[GAM] ordered ReS0.5Se0.5Te [#160] (remark: doubtful: it includes the strain energy of another functional's geometry): enthalpy of formation = 0.3 eV atom⁻¹
[r2SCAN] SrMg2InGe [I4mm]: enthalpy of formation = -0.5 eV atom⁻¹
[LDA] Fe2NbTiTa4 [#123] (remark: doubtful: it includes the strain energy of another functional's geometry): enthalpy of formation = -0.1 eV atom⁻¹
[LAK] TcBa2O4 [#139] (remark: doubtful: it includes the strain energy of another functional's geometry): enthalpy of formation = -2.5 eV atom⁻¹